Computed values

Q: What does hybrid DFT (HSE06) give for a nanosheet of Li$_3$ScGa$_2$S$_6$ (on the lattice of Li3AlGa2S6)?
A: The ionization potential is 7.80 eV.